{"formula": "organosilicate glass (SiCOH) with one methyl group to each Si (modelled as Si22C22O33H66)", "case": "one HCl molecule, at one cell's lowest site, centred 2.7 Å from the nearest atom of the undisturbed glass, closest contact H to O 1.80 Å, at rest", "xc": "r2SCAN+rVV10", "remark": "the glass is a bond-switching model", "Bader charge q_mol of the molecule [e]": -0.03, "bond length r of the molecule [Å]": 1.311, "displacement of the most displaced atom of the amorphous host [Å]": 0.24, "glass strain energy [eV]": 0.04}
{"formula": "free-standing (100) film of 6 cation layers cut from body-centred tetragonal (P42/mnm) GaN", "case": "indexed on a 5.5 × 5.5 × 3.2 Å cell, 2×1 cell, with 2 H2O taken up on each face per 35 Å² cell", "xc": "r2SCAN on r2SCAN+rVV10 geometries", "remark": "not checked against measurements", "total energy minus the energies of bulk wurtzite (B4, P63mc) and isolated H2O at 0 K [meV per cation]": 17.5, "energy of the crystal that it was cut from relative to the bulk wurtzite (P63mc) phase [meV per cation]": 112.8}